DFT results

NbO6PbTa (space group Cm, No. 8) was studied in PBEsol, where its longitudinal sound speed in the polycrystalline material equals 4.639 km s⁻¹, its aggregate shear-wave velocity VS equals 2.502 km s⁻¹ and its Debye temperature from elastic wave velocities equals 339.2 K.
Within r2SCAN-L, LuSe8V2Y (space group I-4, No. 82) (remark: doubtful: the gap is so narrow that the bands may be inverted) is found to have a direction-averaged hole mass mh (harmonic mean) of 1.101 mₑ.
Bi2BrCl2I3 (space group P1, No. 1) was studied in rVV10, where its E_form equals -0.96 eV/atom.
Within SevenNet-0 (machine-learned potential), Sc2TaNbO8 (space group C2) is found to have a volume of 11.4 Å³ per atom.
CaCu2Sn2 (space group C2/m, No. 12) (on the lattice of SrCu2Sn2) was studied in PBEsol, where its density of electronic states g(E) within roughly 0.2 eV on either side of the Fermi level equals 0.387 states/eV per atom.
Within BEEF-vdW, Mg2ScZn6 (space group P6/mmm, No. 191) (on the lattice of Mg2TiZn6) is found to have a density of electronic states g(E) within roughly 0.2 eV on either side of the Fermi level of 0.473 states/eV per atom.
cadmium orthosilicate (space group I4/mmm, No. 139) was studied in mBJ, where its calculated minimum direct band gap equals 3.971 eV.
Within r²SCAN, Ge3Sn (space group R-3m, No. 166) (remark: without LO-TO splitting) is found to have a highest optical phonon frequency at Γ of 281 cm-1.
LiGaTe2 (space group R-3m) was studied in r²SCAN, where its E_form equals -0.52 eV/atom.
Within r²SCAN, KRbMg3GeP4 (space group P2) (-2.4% uniaxial strain along [001]) is found to have a volume of 24.9 Å³ per atom.
Within HSEsol, MoRh2W (space group Pmm2, No. 25) is found to have a calculated energy band gap of 0.00 eV.
Within LDA, CaLi4P2 (space group R-3m, No. 166) (remark: doubtful: it includes the strain energy of another functional's geometry) is found to have an E_form of -0.90 eV/atom.
GaIn6N8Sc (space group P3m1, No. 156) was studied in r²SCAN, where its effective mass of electrons equals 0.09 mₑ.
Ba3S8Si2Sr (space group C2, No. 5) was studied in HSE06, where its calculated minimum direct band gap equals 4.275 eV, its polycrystalline shear modulus in the Voigt-Reuss-Hill approximation equals 16.16 GPa, its VRH-averaged elastic modulus E equals 41.60 GPa, its isotropic Poisson ratio (VRH) equals 0.287, its longitudinal sound speed in the polycrystalline material equals 3.953 km s⁻¹ and its aggregate shear-wave velocity VS equals 2.162 km s⁻¹.
CuMg6Zn (space group I4/mmm, No. 139) was studied in BLYP, where its calculated energy band gap equals 0.00 eV.
Within PBEsol, AsLaScTe (space group R3m, No. 160) is found to have a ρ(300 K) of 54.2 uOhm cm.